DFT results

| Formula | Symmetry | Theory | Result |
|---|---|---|---|
| CaSbSe2I | C2/m, monoclinic | r2SCAN+rVV10 | density 4.78 g/cm^3; E_hull (compound itself excluded from the hull) 22 meV/atom; cohesive energy 3.52 eV atom⁻¹ |
| NaSrBrCl2 | P63mc | r2SCAN | density 2.82 g/cm^3; cohesive energy 3.73 eV atom⁻¹ |